Calculated properties

hybrid DFT (HSE06) predicts that a (010)-oriented surface of orthorhombic Cu2La2O5 (Pbam) (5.2 Å film) (remark: doubtful) has a workfunction of 4.1 eV.
DFT (PBEsol) predicts that a (001) film of ScNiAl2 (about 13 Å thick) has a workfunction of 4.0 eV.
DFT (r2SCAN) predicts that a (100)-oriented surface of orthorhombic Fe3Ir (Pmmn) (8.0 Å film) (remark: doubtful) has a workfunction of 5.0 eV.
hybrid DFT (HSE06) predicts that a (11-20)-oriented surface of rhombohedral AuBaMg2 (R3m) (9.6 Å film) has a workfunction of 2.8 eV.
SOGGA gives a (0001)-oriented surface of trigonal OSn2Ti6 (P-3m1) (4.7 Å film) a workfunction of 4.4 eV.
DFT (r2SCAN) predicts that a (001)-oriented surface of triclinic In5Mg4Zn (P-1) (13.5 Å film) has a workfunction of 3.9 eV.
DFT (r2SCAN) predicts that a (100)-oriented surface of tetragonal HfMgPt2Sr (I-4m2) (8.7 Å film) has a workfunction of 3.3 eV.
optB86b-vdW gives a (10-10)-oriented surface of hexagonal Te2Ti6Zn (P-62m) (18.3 Å film) a workfunction of 3.8 eV.
vdW-DF gives a (100) film of Ir4Al (about 9 Å thick ({310} on the underlying cubic axes), with Pt for the outermost Ir) a workfunction of 4.8 eV.
DFT (PBEsol) gives a (100)-oriented surface of orthorhombic Ta2Ti2Zn (Fmmm) (3.5 Å film) a workfunction of 4.1 eV.
DFT-LDA predicts that the (100) surface of Ca3Cu2Al7 (C2/m) (4.5 Å film) has a workfunction of 3.8 eV.
DFT (r2SCAN) gives a (0001)-oriented surface of hexagonal Cu3Mg3Y (P6_3/m) (8.7 Å film) a workfunction of 3.7 eV.
DFT (r2SCAN) predicts that a (001)-oriented surface of orthorhombic Ge2YZn2 (Cmcm) (6.0 Å film) has a workfunction of 4.2 eV.
r²SCAN+rVV10 predicts that the (110) surface of WMoAl2 (P4mm) (4.6 Å film) has a workfunction of 4.6 eV.
DFT (r2SCAN) gives a (10-10)-oriented surface of hexagonal Mn3Sn (P6_3/mmc) (9.3 Å film) (remark: doubtful) a workfunction of 4.3 eV.
hybrid DFT (HSE06) gives the (110) surface of CaMgY2 (P4/mmm) (5.3 Å film) a workfunction of 3.1 eV.